{"compound": "InGaZnO₄ (IGZO)", "space_group": "P2/m", "system": "W_In–Fᵢ pair, an ordered alloy", "method": "r²SCAN", "remark": "W_In(+3) may not be converged; F_i can rearrange into a lower defect", "binding energy of the complex for W_In³⁺ + Fᵢ¹⁻ ⇌ (W_In–Fᵢ)²⁺ (energy released on pairing) [eV]": 1.44}
{"compound": "CaAl2O4", "space_group": "P21/c", "system": "Ca on Al's site, site 4e at 0.3 0.1 0.89", "method": "r²SCAN with HSE06 band edges", "emission bandwidth at room temperature for electron capture by a center of charge 0 [eV]": 0.80}
{"compound": "CaMn0.25Ti0.75O3", "space_group": "Pnma", "system": "random alloy", "method": "r²SCAN+U", "atomic volume [Å3/atom]": 11.0}
{"compound": "Li3TlTiS4", "space_group": "P-43m", "system": "S vacancy", "method": "DD-RSH-CAM", "remark": "further charges may be stable", "E(2+/1+) - E_VBM [eV]": 0.72, "E_CBM - E(2+/1+) [eV]": 3.88, "E(1+/0) - E_VBM [eV]": 3.61, "E_CBM - E(1+/0) [eV]": 0.99}
{"compound": "ZnTe (zinc telluride)", "system": "Teᵢ, in the growth that favours it most", "method": "r²SCAN+rVV10 with HSE06 band edges", "midgap formation energy [eV]": 2.58}
{"compound": "Ir2NiSi", "space_group": "I4/mcm", "system": "(101) surface, ending in Ir over NiSi", "method": "r²SCAN", "electron work function [eV]": 5.11}
{"compound": "LaZn₃As₃", "space_group": "Pnma", "system": "V_Zn, site 4c at 0.43 0.25 0.96, in the growth that favours it most", "method": "r²SCAN with HSE06 band edges", "ΔE_f(q = 0) with the Fermi energy at the VBM [eV]": 1.09, "ΔE_f(q = -1) with the Fermi energy at the VBM [eV]": 1.09, "ΔE_f(q = -2) with the Fermi energy at the VBM [eV]": 1.12}
{"compound": "HfOS (hafnium oxysulfide)", "space_group": "P2₁3", "system": "(1 1 0) surface plane, S-terminated, with HfOS beneath", "method": "r²SCAN", "surface energy per unit area [J/m^2]": 1.01}
{"compound": "rock-salt lanthanum phosphide(1 1 1) slab", "system": "terminated by half a plane of P, with La beneath", "method": "r²SCAN+rVV10", "directionally averaged tensile surface stress [N/m]": -0.8}
{"compound": "EuPdTl2", "space_group": "Cmcm", "system": "(010) surface, ending in Eu over 2 Tl", "method": "r²SCAN", "surface energy per unit area [J/m^2]": 0.55}
{"compound": "Al₂Se₃ (aluminum selenide)", "space_group": "Cc", "system": "Alᵢ, in the growth that favours it most", "method": "r²SCAN with HSE06 band edges", "remark": "further charges may be stable", "midgap formation energy [eV]": 1.98}
{"compound": "baryte (barium sulfate)", "system": "K_Ba", "method": "DD-RSH-CAM", "remark": "further charges may be stable", "E(0/1−) - E_VBM [eV]": 2.19, "E_CBM - E(0/1−) [eV]": 8.47}
{"compound": "monoclinic Cu₂SiS₃", "system": "Sᵢ", "method": "r²SCAN with HSE06 band edges", "remark": "further charges may be stable", "E(0/2−) - E_VBM [eV]": 1.85, "E_CBM - E(0/2−) [eV]": 0.60}
{"compound": "Rb₂Hg₃S₄", "space_group": "Ibam", "system": "V_S", "method": "HSE", "E(2+/0) - E_VBM [eV]": 1.12, "E_CBM - E(2+/0) [eV]": 1.60}
{"compound": "monoclinic hafnium oxide", "space_group": "P2₁/c", "system": "Zr_Hf–V_Hf pair", "method": "HSE", "remark": "the host may rearrange around Zr_Hf–v_Hf(+1); a lower state of Zr_Hf–v_Hf(+1) may be missing; shallow levels aren't counted", "highest thermodynamically stable charge state [e]": 1}
{"compound": "Sr₆Bi₂AsP(0 0 1) slab", "space_group": "P2₁/c", "system": "terminated by half a plane of Sr₂Bi₂, with 2 Sr beneath", "method": "r²SCAN+rVV10", "outward relaxation of surface Sr atoms relative to the slab center [Å]": 0.00, "outward relaxation of surface Bi atoms relative to the slab center [Å]": -0.27}
{"compound": "Rb2(OH)Br", "space_group": "P21/m", "system": "Br on O's site", "method": "r²SCAN+rVV10 with HSE06 band edges", "unpaired-spin count for q = +1": 0.00, "unpaired-spin count for q = 0": 1, "unpaired-spin count for q = -1": 0.00}
{"compound": "SiSe2", "space_group": "P21/c", "system": "self-trapped electron", "method": "r²SCAN+rVV10", "stabilisation energy of the self-trapped state [eV]": 0.08, "level position below the CBM [eV]": 0.90, "lattice distortion energy [eV]": 0.82}
{"compound": "Sr2ZnSbP", "space_group": "P21/m", "system": "La on Sr's site, site 2e at 0.23 0.25 0.97, in the growth that favours it most", "method": "r²SCAN+rVV10 with HSE06 band edges", "ΔE_f(q = +1) with the Fermi energy at the VBM [eV]": 0.01, "ΔE_f(q = 0) with the Fermi energy at the VBM [eV]": 0.81}
{"compound": "K₂ThSeS₂", "space_group": "C2/m", "system": "Y_Th", "method": "r²SCAN+rVV10 with HSE06 band edges", "E(0/1−) - E_VBM [eV]": 1.06, "E_CBM - E(0/1−) [eV]": 2.60}
{"compound": "wolframite indium niobate", "system": "F_O, site 4g at 0.24 0.12 0.6, in the growth that favours it most", "method": "r²SCAN with HSE06 band edges", "remark": "further charges may be stable", "ΔE_f(q = +1) with the Fermi energy at the VBM [eV]": -3.16, "ΔE_f(q = 0) with the Fermi energy at the VBM [eV]": 0.72}
{"compound": "Cu₂Si(0 1 1) slab", "space_group": "Immm", "system": "Cu-terminated, with Si beneath", "method": "r²SCAN", "surface energy per unit area [J/m^2]": 1.29}
{"compound": "Pd5SnP", "space_group": "P4/mmm", "system": "neutral Sn vacancy, Sn-rich", "method": "r²SCAN", "defect formation energy without geometry optimisation [eV]": 2.01, "change in total magnetization [μB]": 0.0}
{"compound": "InSn2SbSe5", "space_group": "Cmc21", "method": "r²SCAN+rVV10", "enthalpy of formation [eV per atom]": -0.45}